Computed values

Within HSE06 on r2SCAN geometries, a Ga atom (neighbours O at 1.81, 1.84 and 1.87 Å; H at 1.62 Å; nearest metal Zn at 3.13 Å; 1.6 Å from the defect) at an O vacancy holding one H (charge +1; as H on metal; the missing O was bonded to 1 In, 1 Ga and 1 Zn; nearest metals Ga at 1.6 Å, Zn at 2.1 Å, In at 2.5 Å, Zn at 3.0 Å and In at 3.6 Å) in amorphous InGaZnO4 of low density (5.24 g/cm³) (remark: such values missed their lab check; a learned potential made the glass; the sign means little, as η is near 1) is found to have a ⁷¹Ga quadrupolar coupling constant C_Q of -13.1 MHz and a η (EFG) of 0.98.